Computed values

DFT (PBEsol) gives Sc2TiMnAu8 (#139) a lowest ω_opt(Γ) (< 0 if imaginary) of 44.98 cm^-1.

DFT (r2SCAN) predicts that CdSnSTe (#25) (on the lattice of CdHgSTe) has a lowest ω_opt(Γ) (< 0 if imaginary) of -46.61 cm^-1.

DFT (PBEsol) predicts that Cu4Bi (#87) has a lowest ω_opt(Γ) (< 0 if imaginary) of 88.74 cm^-1.

Measurements on unstrained Sc2O3 (Ia-3) find an electronic permittivity of 3.96 (square of refractive index) and a refractive index of 1.88 (at 550 nm). DFT (PBEsol) predicts that B-type Sc2O3 (#12) (-1.5% uniaxial strain along [001]) has a lowest ω_opt(Γ) (< 0 if imaginary) of 118.3 cm^-1, an average ε∞ of 5.066 and a directionally averaged long-wavelength refractive index of 2.251.

DFT (r2SCAN) gives BeCd2O3 (#44) a lowest ω_opt(Γ) (< 0 if imaginary) of 66.31 cm^-1.

DFT (PBEsol) predicts that K2PbGeBr6 (R3) (at 3 GPa) has a lowest ω_opt(Γ) (< 0 if imaginary) of 26.76 cm^-1.

DFT (r2SCAN) predicts that YZrIr2Al (I-4m2) has a lowest ω_opt(Γ) (< 0 if imaginary) of 85.33 cm^-1.

vdW-DF3-opt2 gives YFe2Si2 (I4/mmm) a lowest ω_opt(Γ) (< 0 if imaginary) of 163.5 cm^-1.

PET-OMat-S (machine-learned potential) gives NbPd4 (#87) (-0.5% biaxial strain in the (001) plane) a lowest ω_opt(Γ) (< 0 if imaginary) of 128.7 cm^-1.

DFT (PBEsol) gives LaLuS3 (#62) a lowest ω_opt(Γ) (< 0 if imaginary) of 37.01 cm^-1.

DFT (r2SCAN) gives Ti2Pd3 (#12) a lowest ω_opt(Γ) (< 0 if imaginary) of 117.7 cm^-1.

r²SCAN+D3(BJ) gives VNIF3 (#2) a lowest ω_opt(Γ) (< 0 if imaginary) of 47.01 cm^-1, an average ε∞ of 3.507 and a directionally averaged long-wavelength refractive index of 1.873.

hybrid DFT (HSE06) predicts that SnSbAsO6 (#149) has a lowest ω_opt(Γ) (< 0 if imaginary) of 37.20 cm^-1.

BLYP gives Ba2MgSe2Cl2 (#139) (on the lattice of Ba2MgS2Cl2) a lowest ω_opt(Γ) (< 0 if imaginary) of -74.63 cm^-1, an average ε∞ of 4.215, a directionally averaged long-wavelength refractive index of 2.053 and an optical birefringence (extraordinary minus ordinary) of -0.111.

DFT (r2SCAN) gives YNbSi (#129) a lowest ω_opt(Γ) (< 0 if imaginary) of 126.2 cm^-1.

DFT (r2SCAN) gives rutile-type RuO2 (-1.5% biaxial strain in the (110) plane) a lowest ω_opt(Γ) (< 0 if imaginary) of 161.9 cm^-1.

N12 gives Pd2InSn (#123) a lowest ω_opt(Γ) (< 0 if imaginary) of 87.02 cm^-1.

DFT (r2SCAN) gives NaRhF6 (#148) (-2.4% biaxial strain in the (0001) plane) a lowest ω_opt(Γ) (< 0 if imaginary) of -875.8 cm^-1.

SevenNet-0 (machine-learned potential) predicts that WRuIrCo (#47) has a lowest ω_opt(Γ) (< 0 if imaginary) of 74.13 cm^-1.

DFT (r2SCAN) predicts that Si2CGe (#42) (-1.6% uniaxial strain along [001]) has a lowest ω_opt(Γ) (< 0 if imaginary) of 160.3 cm^-1.

DFT (r2SCAN) predicts that BeMgSn2As4 (I-42m) has a lowest ω_opt(Γ) (< 0 if imaginary) of 78.80 cm^-1.

PET-OMat-S (machine-learned potential) predicts that Ag3TaS2Te2 (#5) (on the lattice of Ag3BiS2Te2) has a lowest ω_opt(Γ) (< 0 if imaginary) of 32.10 cm^-1.

DFT (PBEsol) predicts that ZnN6 (#5) (+3% uniaxial strain along [100]) has a lowest ω_opt(Γ) (< 0 if imaginary) of 59.51 cm^-1, an average ε∞ of 3.078 and a directionally averaged long-wavelength refractive index of 1.754.

DFT (PBEsol) gives La2NiPd (#123) a lowest ω_opt(Γ) (< 0 if imaginary) of 38.48 cm^-1.